Calculated properties

Mg3Ge3V2O12 in I212121, ion: Li, by: interstitial, directions: 1 | r²SCAN+U (on a learned potential's structures, which DFT didn't relax again where its forces were small, with any size correction from that potential's own relaxations) | migration barrier for interstitial Li along the easiest path: 3.24 eV